With harmonic transition-state theory on rev-vdW-DF2, we obtain for the surface reaction CH₂C(C)CH(ads) → CH₂CC(ads) + CH(ads) on CN-covered Ru(0001) (3.9 CN per nm²) (in-plane cell area 1.02 nm²) (remark: this method missed its lab check on clean surfaces' barriers) a log10 of the rate constant of the forward reaction in s⁻¹ at 200 °C of 6.4, a log10 of the rate constant of the forward reaction in s⁻¹ at 300 °C of 7.7 and a log10 of the rate constant of the forward reaction in s⁻¹ at 400 °C of 8.6.